In2Ge2ScGaSe6 [C2] | revTPSS | density of states within about 0.4 eV of the Fermi level: 0.251 states/eV per atom
MgScIrPb [F-43m] | MACE-MPA-0 (machine-learned potential) | volume: 19 Å³ per atom